{"formula": "rhombohedral Y4PdZn2Al", "sg": "R-3m", "case": "(10-10) slab, t_film = 4.3 Å", "xc": "PET-OMat-S (machine-learned potential)", "γ_surf [J/m^2]": 1.07}
{"formula": "BaAuBiSe3", "sg": "P21/m", "case": "(010) surface, 4.2 Å film", "xc": "WC", "remark": "doubtful: it includes the strain energy of another functional's geometry", "γ_surf [J/m^2]": 0.51}